DFT results

C on Si's site with added H near the interface of SiO2 on Si0.75Ge0.25(001) strained to Si, 3.5 Å into the Si0.75Ge0.25 from interface 1 / TASK (remark: one site in one model; the same calculation in HSE06 missed its lab check) / transition level above valence band of Si0.75Ge0.25 (0/-1): 0.42 eV
B on Si's site with added H near the interface of pseudomorphic Si0.75Ge0.25 on Si(001), 7.5 Å into the Si from interface 1 / r2SCAN meta-GGA (remark: one site in one model; a metastable level in HSE06; the passivant doesn't stay bonded at the defect; the same calculation in HSE06 missed its lab check) / transition level above valence band of Si0.75Ge0.25 (-1/-2): 0.26 eV
Pt at the Si site with added H near the interface of a HfO₂/SiO₂ bilayer on Si₀.₇₅Ge₀.₂₅(001) strained to match Si, 3.1 Å into the Si0.75Ge0.25 from interface 1, the upper (001) face of Si0.75Ge0.25 against SiO2 / HISS (remark: one site in one model; not checked against measurements) / transition level above valence band of Si0.75Ge0.25 (+1/0): 0.06 eV / transition level above valence band of Si0.75Ge0.25 (0/-1): 0.38 eV